| crystal | symmetry | case | method | remark | surface formation energy [J/m2] |
|---|---|---|---|---|---|
| CrSi2-type TaGe₂(101̄1) slab | - | - | PBEsol | - | 1.64 |
| GaAuSr(502) slab | P2₁3 | - | r2SCAN | perhaps lowered by a distortion | 0.80 |
| BiSbO₄(010) slab | P1̄ | - | r2SCAN | - | 0.81 |
| MoHfC₂(101̄2) slab | P6₃/mmc | - | r2SCAN | - | 2.67 |
| CuHfSiAs(112) slab | P4/nmm | - | r2SCAN | - | 1.41 |
| D8m W₅Si₃(100) slab | - | - | r2SCAN | - | 2.48 |
| Er4CdS7 | Cm | (010) surface | r²SCAN+rVV10 | - | 1.21 |
| Bi₄O₄Se₃(001) slab | Amm2 | - | r²SCAN+rVV10 | may be polar | 0.65 |
| Cd₂BaP₂(0001) slab | P3̄m1 | - | r2SCAN | - | 0.56 |
| KAg3Al2 | Cmcm | (100) surface | r2SCAN | - | 0.72 |
| Ni₂Sc₇Te₂(010) slab | Imm2 | - | r2SCAN | - | 0.89 |
| V₂Ca₂O₇(001) slab | P1̄ | - | r2SCAN | - | 0.56 |